Computed values

We ran HSE06 on r2SCAN geometries on a Ga atom (with a share of the trapped electrons; neighbours O at 1.89, 1.90 and 1.92 Å; nearest metal In at 2.66 Å; 1.52 Å from the defect) at an O vacancy (charge 0; the missing O was bonded to 1 In and 2 Ga; nearest metals Ga at 1.5 Å, In at 1.8 Å, Ga at 2.3 Å, Ga at 3.2 Å and Ga at 3.4 Å) in amorphous ternary oxide containing indium and gallium in a mole ratio of 1 to 5 (remark: such values missed their lab check; a learned potential made the glass) and found that its ⁷¹Ga C_Q is 22.5 MHz and its EFG tensor asymmetry is 0.75.
We ran r2SCAN on a Ga atom (with a share of the trapped electrons; neighbours O at 1.90, 1.90 and 1.91 Å; nearest metal Ga at 2.41 Å; 1.65 Å from the defect) at an O vacancy holding one H (charge -1; as H on metal; the missing O was bonded to 3 Ga; nearest metals Ga at 1.7 Å, Ga at 1.7 Å, Ga at 2.0 Å, Ga at 3.3 Å and Ga at 3.3 Å) in amorphous Ga2O3 (remark: such values missed their lab check; a learned potential made the glass; metals trap two of the electrons) and found that its ⁷¹Ga C_Q is -26.4 MHz and its EFG tensor asymmetry is 0.66.
When a Ga atom (bonded to 5 O; 3.91 Å from the defect) (the lower in coupling of 2 such) at an O vacancy holding two H (charge +2; as one H on metal and a hydroxyl; the missing O was bonded to 1 In and 2 Ga; nearest metals Ga at 1.9 Å, In at 2.1 Å, Ga at 2.5 Å, In at 3.1 Å and Ga at 3.5 Å) in a-In–Ga–Zn–O with cation ratio In:Ga:Zn = 2:3:1 is calculated with r2SCAN (remark: such values missed their lab check; a learned potential made the glass), the ⁷¹Ga C_Q is -13.7 MHz and the EFG tensor asymmetry is 0.21.
We ran LAK on r2SCAN geometries on a Ga atom (bonded to 4 O at 1.80 to 1.87 Å) (the lower in coupling of 2 such) in amorphous In-Ga-Zn oxide (In:Ga:Zn = 1:4:1) (defect-free, quenched sample 6) (remark: such values missed their lab check; a learned potential made the glass; the sign means little, as η is near 1) and found that its ⁷¹Ga C_Q is 15.9 MHz.
When a Ga atom (bonded to 5 O; 3.86 Å from the defect) at interstitial H (charge -1; as H on metal; nearest metals Ga at 1.6 Å, Zn at 2.5 Å, Zn at 3.0 Å, Zn at 3.1 Å and Zn at 3.2 Å) in amorphous ternary oxide containing gallium and zinc in a mole ratio of 2 to 1 is calculated with r2SCAN (remark: such values missed their lab check; a learned potential made the glass; usually not the lowest form at this charge), the ⁷¹Ga C_Q is 29.8 MHz and the EFG tensor asymmetry is 0.53.
We ran LAK on r2SCAN geometries on a Ga atom (with a share of the trapped electrons; neighbours O at 1.88, 1.93, 2.01 and 2.31 Å; nearest metal Ga at 2.45 Å; 2.81 Å from the defect) at an O vacancy holding one H (charge -1; as H on metal; the missing O was bonded to 2 In and 2 Ga; nearest metals Ga at 2.3 Å, In at 2.3 Å, Ga at 2.5 Å, In at 2.7 Å and Ga at 2.8 Å) in amorphous In-Ga oxide (In:Ga = 1:1) (remark: such values missed their lab check; a learned potential made the glass; it may ionize in a larger cell; metals trap two of the electrons, and in HSE06 such forms are almost never as stable as charge +1; the sign means little, as η is near 1) and found that its ⁷¹Ga C_Q is -24.2 MHz and its EFG tensor asymmetry is 0.85.
When a Ga atom (bonded to 4 O; 2.36 Å from the defect) at interstitial H (charge +1; as a hydroxyl; nearest metals Ga at 2.4 Å, Ga at 2.6 Å, Ga at 2.6 Å, In at 2.6 Å and In at 2.9 Å) in amorphous In-Ga-Zn oxide (In:Ga:Zn = 3:2:1) is calculated with r2SCAN (remark: such values missed their lab check; a learned potential made the glass; the sign means little, as η is near 1), the ⁷¹Ga C_Q is 7.4 MHz and the EFG tensor asymmetry is 0.97.
We ran r2SCAN on a Ga atom (bonded to 5 O; 3.38 Å from the defect) at an O vacancy with one H 2.9 Å away (charge -1; as H on metal; the missing O was bonded to 2 In, 1 Ga and 1 Zn; the metals nearest to the vacant site are Ga at 1.4 Å, In at 2.0 Å, In at 2.2 Å, Zn at 2.4 Å and Ga at 3.2 Å) in a-In–Ga–Zn–O with cation ratio In:Ga:Zn = 3:1:1 (remark: such values missed their lab check; a learned potential made the glass; the structure isn't a minimum in HSE06; it may ionize in a larger cell; metals trap two of the electrons, and in HSE06 such forms are almost never as stable as charge +1) and found that its ⁷¹Ga C_Q is -10.1 MHz and its EFG tensor asymmetry is 0.81.
We ran LAK on r2SCAN geometries on a Ga atom (bonded to 5 O at 1.89 to 1.99 Å) in amorphous ternary oxide containing gallium and zinc in a mole ratio of 5 to 1 (sample 4, generated by quenching, no defect introduced) (remark: such values missed their lab check; a learned potential made the glass) and found that its ⁷¹Ga C_Q is 8.6 MHz.
When a Ga atom (bonded to 4 O; 3.68 Å from the defect) at interstitial H (charge -1; as H on metal; nearest metals Zn at 1.7 Å, Zn at 1.7 Å, Zn at 2.8 Å, Zn at 3.1 Å and Ga at 3.2 Å) in amorphous ternary oxide containing gallium and zinc in a mole ratio of 1 to 1 is calculated with HSE06 on r2SCAN geometries (remark: such values missed their lab check; a learned potential made the glass; usually not the lowest form at this charge), the ⁷¹Ga C_Q is 17.3 MHz.
We ran LAK on r2SCAN geometries on a Ga atom (bonded to 5 O at 1.86 to 2.03 Å) in amorphous ternary oxide containing gallium and zinc in a mole ratio of 1 to 2 (sample 4, generated by quenching, no defect introduced) (remark: such values missed their lab check; a learned potential made the glass) and found that its ⁷¹Ga C_Q is -12.9 MHz.
We ran r2SCAN on a Ga atom (bonded to 4 O; 3.54 Å from the defect) at interstitial H (charge -1; as a hydroxyl; nearest metals Ga at 2.5 Å, Ga at 2.6 Å, In at 2.9 Å, In at 3.1 Å and Ga at 3.3 Å) in amorphous ternary oxide containing indium and gallium in a mole ratio of 1 to 2 (remark: such values missed their lab check; a learned potential made the glass; it may ionize in a larger cell; metals trap two of the electrons, and in HSE06 such forms are almost never as stable as charge +1) and found that its ⁷¹Ga C_Q is 14.2 MHz and its EFG tensor asymmetry is 0.88.
We ran LAK on r2SCAN geometries on a Ga atom (bonded to 4 O at 1.80 to 1.89 Å) (the higher in coupling of 2 such) in amorphous Ga-Zn oxide (Ga:Zn = 1:5) (defect-free, quenched sample 3) (remark: such values missed their lab check; a learned potential made the glass) and found that its ⁷¹Ga C_Q is 10.9 MHz.
When a Ga atom (bonded to 5 O; 2.89 Å from the defect) at interstitial H (charge +1; as a hydroxyl; nearest metals Zn at 2.2 Å, Zn at 2.4 Å, In at 2.6 Å, Zn at 2.6 Å and Ga at 2.9 Å) in amorphous In-Ga-Zn oxide (In:Ga:Zn = 1:3:2) is calculated with LAK on r2SCAN geometries (remark: such values missed their lab check; a learned potential made the glass), the ⁷¹Ga C_Q is 32.4 MHz.
We ran HSE06 on r2SCAN geometries on a Ga atom (bonded to 4 O; to 5 O without the defect; 2.59 Å from the defect) at interstitial H (charge -1; as a hydroxyl; nearest metals Zn at 2.5 Å, Zn at 2.5 Å, Ga at 2.6 Å, Ga at 2.6 Å and Ga at 2.9 Å) in a-In–Ga–Zn–O with cation ratio In:Ga:Zn = 1:2:1 (remark: such values missed their lab check; a learned potential made the glass; metals trap two of the electrons, and in HSE06 such forms are almost never as stable as charge +1; includes a lasting rearrangement of the glass) and found that its ⁷¹Ga C_Q is 15.3 MHz.
We ran HSE06 on r2SCAN geometries on a Ga atom (bonded to 5 O; 3.95 Å from the defect) at an O vacancy holding one H (charge +1; as H on metal; the missing O was bonded to 4 In; nearest metals In at 2.2 Å, In at 2.2 Å, In at 2.4 Å, In at 2.6 Å and In at 3.6 Å) in amorphous ternary oxide containing indium and gallium in a mole ratio of 2 to 1 (remark: such values missed their lab check; a learned potential made the glass) and found that its ⁷¹Ga C_Q is -29.0 MHz.